Simulation summary

According to r2SCAN+rVV10//rev-vdW-DF2, the reaction Rh(cod)* + O* → Rh(cyclo[CCH2CH2CHCHCH2CH2CH])* + OH* on Rh(211) (cod: 1,5-cyclooctadiene) (remark: the same calculation in rev-vdW-DF2 missed its lab check; the slab's lower magnetic state isn't used) has an energy barrier measured from the isolated adsorbed reactants of 1.27 eV.
According to r2SCAN+rVV10//rev-vdW-DF2, the reaction Ru(CH2CHCH2)2(cod)* + O* → Ru(CH2CHCH2)2* + cyclo[CH(O)CH2CH2CHCHCH2CH2CH]* on Ru(0001) (cod: 1,5-cyclooctadiene) (remark: the same calculation in rev-vdW-DF2 missed its lab check; only an estimate, as no saddle converged) has an energy barrier measured from the isolated adsorbed reactants of 2.08 eV.
According to RPBE//rev-vdW-DF2, the reaction Ir(MeCp)(chd)* + H* → Ir(chd)* + MeCpH* on Ir(111) (MeCpH: 1-methylcyclopentadiene, chd: 1,3-cyclohexadiene) (remark: only an estimate, as no saddle converged) has an energy barrier measured from the isolated adsorbed reactants of 1.00 eV.
According to RPBE//rev-vdW-DF2, ZnCl + H → Zn + HCl (all species adsorbed on Cu(111)) has an energy barrier measured from the isolated adsorbed reactants of 1.74 eV.
At the optB88-vdW//rev-vdW-DF2 level, the step in which adsorbed CH3CCCCH and adsorbed O react to give adsorbed CH2CCCCH and adsorbed OH on Mo(110) (remark: the same calculation in rev-vdW-DF2 missed its lab check) shows an energy barrier measured from the isolated adsorbed reactants of 1.66 eV.
According to RPBE//rev-vdW-DF2, the reaction Ti(CH3CH(CH3)O)N* + H* → TiN* + CH3CH(CH3)OH* on N/Ti-terminated TiN(100) (remark: the saddle is only one stage's, and another may be higher; DFT didn't follow the whole path) has an energy barrier measured from the isolated adsorbed reactants of 1.60 eV.
According to rev-vdW-DF2, the step in which adsorbed CoCl2 and adsorbed Al react to give adsorbed AlCl and adsorbed CoCl on Co(0001) (remark: this method missed its lab check; the saddle has no imaginary mode on a rigid slab; the saddle is only one stage's, and another may be higher; DFT didn't follow the whole path) has an energy barrier measured from the isolated adsorbed reactants of 0.07 eV.
According to RPBE//rev-vdW-DF2, the reaction of adsorbed MoCl2 with adsorbed H to give adsorbed MoCl and HCl on the Si-terminated hexagonal MoSi2(10-11) surface (remark: a bond is so stretched that an adsorbate may be little more than its pieces; the saddle is only one stage's, and another may be higher; the path may not begin at the reactant's pose; DFT didn't follow the whole path) has an energy barrier measured from the isolated adsorbed reactants of 1.21 eV.
At the RPBE//rev-vdW-DF2 level, the reaction TiBr* + H* → Ti* + HBr* on Si-terminated C54-TiSi2(111) (remark: the top lies below the separated reactants or products) shows an energy barrier measured from the isolated adsorbed reactants of 2.07 eV.
At the r2SCAN+rVV10//rev-vdW-DF2 level, the elementary step NH3* + F* → NH2* + HF* on Al/Rh-terminated RhAl(110) (remark: the same calculation in rev-vdW-DF2 missed its lab check; a lower minimum lies just before the saddle) shows an energy barrier measured from the isolated adsorbed reactants of 1.12 eV.
At the optB88-vdW//rev-vdW-DF2 level, AlH(CH3)2* + RuCl2(CO)3* → AlH(CH3)2Cl* + RuCl(CO)3* on RuAl(100) (Al termination) (remark: the same calculation in rev-vdW-DF2 missed its lab check; close to its periodic image, so may depend on the cell's size; only an estimate, as no saddle converged) shows an energy barrier measured from the isolated adsorbed reactants of 0.17 eV.
At the rev-vdW-DF2 level, the elementary step AlH3Br* + TiBr3* → TiHBr3* + AlH2Br* on the Al-terminated (110) surface of γ-TiAl (remark: this method missed its lab check; a bond is so stretched that an adsorbate may be little more than its pieces; further bonds break past the saddle) shows an energy barrier measured from the isolated adsorbed reactants of 0.12 eV.
At the r2SCAN+rVV10//rev-vdW-DF2 level, the reaction CuH* + H* → Cu* + H2* on Al-terminated θ-CuAl2(001) (remark: the same calculation in rev-vdW-DF2 missed its lab check; the saddle is only one stage's, and another may be higher; a lower minimum lies just before the saddle; DFT didn't follow the whole path) shows an energy barrier measured from the isolated adsorbed reactants of 0.52 eV.
According to rev-vdW-DF2, Ta(CH3)2* + H* → Ta(CH3)* + CH4* on Al-terminated Al3Ta(110) (remark: this method missed its lab check; a lower minimum lies just before the saddle) has an energy barrier measured from the isolated adsorbed reactants of 0.73 eV.
According to RPBE//rev-vdW-DF2, the surface reaction Al(CH3)3* + NiCl2* ⟶ Al(CH3)3Cl* + NiCl* on the Al/Ni-terminated NiAl(110) slab (remark: close to its periodic image, so may depend on the cell's size; a lower path, on which other bonds change too, may exist; only an estimate, as no saddle converged; further bonds break past the saddle) has an energy barrier measured from the isolated adsorbed reactants of 1.21 eV.
At the r2SCAN+rVV10//rev-vdW-DF2 level, the reaction HI* + O* → OH* + I* on Ni/Si-terminated NiSi(010) (axes b < a < c) (remark: the same calculation in rev-vdW-DF2 missed its lab check; a lower minimum lies just before the saddle) shows an energy barrier measured from the isolated adsorbed reactants of 0.12 eV.